First-principles data

Q: What does rVV10 give for monoclinic BiSb3S4Te2 (Cm, No. 8) (+2% uniaxial strain along [010])?
A: The energy relative to the unstrained cell is 2.234 meV/atom and the uniaxial stress, positive in tension is 1.250 GPa.